Calculated properties

Formula  Symmetry  Case  Method  Remark  Result
matlockite-type bismuth oxybromide  -  -  PBE+D3(BJ)  -  directionally averaged hole effective mass (harmonic mean) 1.019 m₀
In5AlN6  P31m  -  PBEsol  doubtful: the gap is so narrow that the bands may be inverted  directionally averaged hole effective mass (harmonic mean) 0.127 m₀
ZrSSe  -  two-dimensional crystal, biaxial strain ε_∥ = -1.6%  PBEsol  -  directionally averaged hole effective mass (harmonic mean) 0.183 m₀; ΔE vs. the undeformed cell 5.893 meV atom⁻¹; mean in-plane stress (σ_xx + σ_yy)/2 (negative in compression) -1.507 N/m
HfGeSi2O8  Pm  -  r2SCAN+D3(BJ)-ATM  -  directionally averaged hole effective mass (harmonic mean) 1.654 m₀
orthorhombic niobium oxyphosphate  -  -2% [100] uniaxial strain  PBEsol  doubtful  directionally averaged hole effective mass (harmonic mean) 1.887 m₀
ordered Ge0.5Si0.5O2  Cc  (001)-plane biaxial strain: +0.8%  PBE  doubtful  directionally averaged hole effective mass (harmonic mean) 3.471 m₀
Ge3SiO8  P2  +0.5% biaxial strain in the (001) plane  r2SCAN  doubtful  directionally averaged hole effective mass (harmonic mean) 1.050 m₀
ordered In0.5Ga0.25Al0.25P  P-4m2  (001)-plane biaxial strain: -0.5%  LDA  -  directionally averaged hole effective mass (harmonic mean) 0.197 m₀
PbSnHfTiO6  F-43m  -  vdW-DF2  -  directionally averaged hole effective mass (harmonic mean) 0.443 m₀
Ca2ScNbO6  P4/mmm  -  PBE  doubtful  directionally averaged hole effective mass (harmonic mean) 1.394 m₀
Pb2GaTaN4  P4mm  -  PBEsol  doubtful  directionally averaged hole effective mass (harmonic mean) 0.752 m₀
lutetium tantalate  Imm2  -  PBEsol  doubtful  directionally averaged hole effective mass (harmonic mean) 1.250 m₀
ordered PbZr0.5Ti0.5O3  P4/mmm  -  PBE  doubtful: the differences between the cells may be largely numerical noise or rounding  directionally averaged hole effective mass (harmonic mean) 0.465 m₀
ordered Mg0.75Cd0.25F2  Cmmm  +4.5% [100] uniaxial strain  vdW-DF  doubtful  directionally averaged hole effective mass (harmonic mean) 1.711 m₀
Zn3InAlO6  R3m  -  r2SCAN  -  directionally averaged hole effective mass (harmonic mean) 0.962 m₀
RbAlPBr  Cc  -  r2SCAN  doubtful  directionally averaged hole effective mass (harmonic mean) 2.236 m₀
HfWO5  C2  -  PBEsol  doubtful  directionally averaged hole effective mass (harmonic mean) 3.093 m₀
ordered Sn0.2Si0.8C  R3m  (0001)-plane biaxial strain: +0.5%  PBE  -  directionally averaged hole effective mass (harmonic mean) 0.610 m₀; ΔE vs. the undeformed cell 0.839 meV atom⁻¹; avg. in-plane stress (+ = tension) 2.382 GPa
WMoO6  Cmmm  -  PBE  doubtful: the gap is so narrow that the bands may be inverted  directionally averaged hole effective mass (harmonic mean) 1.987 m₀
barium aluminum tantalate  Fm-3m  -  PBE  -  directionally averaged hole effective mass (harmonic mean) 1.146 m₀; Voigt–Reuss–Hill shear modulus 100.4 GPa; Young's modulus (Voigt–Reuss–Hill average) 249.4 GPa; Poisson's ratio (Hill) 0.241; longitudinal sound velocity v_l (polycrystalline) 6.315 km/s
Y5GaN6  P-6m2  -  PBEsol  -  directionally averaged hole effective mass (harmonic mean) 0.305 m₀; Voigt–Reuss–Hill shear modulus 43.45 GPa; Young's modulus (Voigt–Reuss–Hill average) 117.9 GPa; Poisson's ratio (Hill) 0.357
silica  C2221  (100)-plane biaxial strain: -3%  r2SCAN  doubtful  directionally averaged hole effective mass (harmonic mean) 2.365 m₀
InAlO3  R32  -  PBEsol  doubtful  directionally averaged hole effective mass (harmonic mean) 1.742 m₀
ordered Sn0.5Si0.5O2  P-421m  (001)-plane biaxial strain: +0.75%  PBE+D3  -  directionally averaged hole effective mass (harmonic mean) 1.644 m₀
AuCu2I3  P3m1  +1.2% uniaxial strain along [11-20]  PBE+D4  -  directionally averaged hole effective mass (harmonic mean) 0.320 m₀; ΔE vs. the undeformed cell 0.352 meV atom⁻¹; σ_uniaxial (tensile > 0) 0.333 GPa
orthorhombic SiSe2  Ibam  +1% biaxial strain in the (100) plane, other dimensions held  r2SCAN+D3(BJ)  -  directionally averaged hole effective mass (harmonic mean) 1.327 m₀; ΔE vs. the undeformed cell 0.993 meV atom⁻¹; avg. in-plane stress (+ = tension) 0.615 GPa
SnWO5  Pmn21  -  PBEsol  -  directionally averaged hole effective mass (harmonic mean) 2.509 m₀
Ag3CuI4  P-43m  -  PBE  -  directionally averaged hole effective mass (harmonic mean) 0.476 m₀
ordered MoS1.5Se0.5  -  two-dimensional crystal  vdW-DF-cx  -  directionally averaged hole effective mass (harmonic mean) 0.610 m₀
ordered MoS0.75SeTe0.25  Cm  -0.8% [010] uniaxial strain  r2SCAN+D3(BJ)  -  directionally averaged hole effective mass (harmonic mean) 1.031 m₀; ΔE vs. the undeformed cell 0.808 meV atom⁻¹; σ_uniaxial (tensile > 0) -1.501 GPa
ordered InSe0.5S0.5  R3m  -  PBE+D3(BJ)  -  directionally averaged hole effective mass (harmonic mean) 0.170 m₀; Voigt–Reuss–Hill shear modulus 15.58 GPa; Young's modulus (Voigt–Reuss–Hill average) 39.57 GPa; elastic tensor component C11 69.17 GPa; elastic tensor component C12 22.58 GPa
BaPbSn2O6  Cm  -  PBEsol  doubtful: it relaxed to a cell whose proportions differ from the given one's by over 8%  directionally averaged hole effective mass (harmonic mean) 1.406 m₀